DFT results

| Formula | Symmetry | Method | Ratio of absorption cross-section to particle volume for a small sphere suspended in water at wavelengths of 400 to 700 nm [μm²/μm³] | Ratio of absorption cross-section to particle volume for a small sphere suspended in water at wavelengths of 700 to 1350 nm [μm²/μm³] |
|---|---|---|---|---|
| ZrPt9In2 | P4/mmm | r²SCAN | 10 | 3.4 |